Simulation summary

| Formula | Space group | Case | Functional | Result |
|---|---|---|---|---|
| CdInPS | P3m1 | temperature: 300, mass of: Cd, mass: 200.6 | Boltzmann equation in PET-MAD, on a structure that the potential relaxed and DFT didn't, with Cd's mass set to 200.6 | off-diagonal share of the phonon thermal conductivity at 300 K (BTE, machine-learned force field, mass of one atomic species changed) 0.17 %; 4ph share of the total scattering rate of heat-carrying phonons at 300 K (phonon BTE with an ML potential, mass substitution on one element) 19.7 %; mean free path Λ_50 at which the normalized cumulative κ_lat reaches 0.5 (BTE with an ML potential, one element's mass modified, T = 300 K) 104.0 nm; lattice thermal conductivity along the a axis at 300 K from the Boltzmann transport equation using a machine learning interatomic potential, with the mass of one element altered 14.36 W m-1 K-1; lattice thermal conductivity along the b axis at 300 K from the Boltzmann transport equation using a machine-learning potential with the atomic mass of one element changed 14.36 W m-1 K-1; c-axis κ_L at 300 K (MLIP, phonon BTE, one element's mass modified) 11.23 W m-1 K-1 |
| nickel dichromate | P-1 | - | r²SCAN+U | computed smallest direct gap 2.52 eV |
| Na2BaTe | I4/mmm | - | r²SCAN+rVV10 | mass density 3.11 g cm⁻³; decomposition energy ΔE_d (compound minus competing phases) 89 meV/atom; cohesive energy 2.72 eV atom⁻¹; N(E_F) 0.27 per eV per atom |
| Zr3Al3N | Fd-3m | - | r²SCAN | r2SCAN electron-phonon resistivity at 300 K in the lowest-resistivity direction, including any SOC correction 74.17 micro-ohm cm |
| alpha-zinc phosphide | - | - | HSE | net spin moment 0.00 Bohr magnetons per atom |
| Ta10Sb5As2I | Pm | - | r²SCAN+rVV10 | V/N 20.2 Å³/atom |
| delafossite CuCoO2 | - | temperature: 300 | r²SCAN+U | c-axis lattice thermal conductivity at 300 K from the Boltzmann transport equation with r2SCAN+U 112.74 W m-1 K-1 |
| SrHfGeO5 | C2/c | temperature: 300 | HSE | largest principal value of the lattice thermal conductivity tensor at 300 K (HSE06) 3.52 W m-1 K-1; isotopically pure mean κ_L at 300 K (HSE06, BTE) 2.67 W m-1 K-1; four-phonon scattering fraction for heat-carrying phonons at 300 K (BTE, HSE06) 12.4 %; phonon mean-free-path at a normalised accumulated thermal conductivity of 0.5 at 300 K (Peierls–Boltzmann equation, HSE06) 8.2 nm; κ_lat (a axis, 300 K, HSE06 BTE) 2.86 W m-1 K-1; lattice thermal conductivity along the b axis at 300 K from the Boltzmann transport equation with HSE06 2.18 W m-1 K-1 |
| Li8TcO6 | R-3 | - | r²SCANh | V/N 8.3 Å³/atom |
| Mg3Zr9C2N10 | P-3m1 | wavelength: 555, thickness: 200 | GGA-PBEsol | minimum ħω_p over polarizations 4.60 eV; second-highest principal plasma energy divided by the highest 1; R(555 nm) 13 %; quasi-static Q_LSPR (−ε_1/ε_2) at 555 nm 0.00; L* 44; a* value 4 |
| InAlSe3 | Cm | - | r²SCAN+rVV10 | enthalpy of formation -0.82 eV atom⁻¹ |
| Ba3MgTe2S3 | P-62m | temperature: 600, bands: hse06, carriers: electrons, doping: 19 | AMSET without the carriers' screening of phonons (r²SCAN's bands fitted to HSE06's, with spin-orbit coupling) | AMSET-calculated electron mobility μ_e at 600 K 35 cm2/V·s; AMSET-calculated n-type mobility at 600 K along the axis with the second-highest mobility 0.0 cm2/V·s; relative contribution of polar optical phonons to electron scattering in the pure crystal at 600 K 74 %; Fröhlich scattering rate for electrons in the pristine material at 600 K 235.2 per ps; electron drift mobility μ computed using AMSET at a carrier density of 10¹⁹ cm⁻³ and 600 K 31 cm2/V·s; electrical conductivity σ calculated with AMSET for 10¹⁹ cm⁻³ electron doping at 600 K 49 S/cm |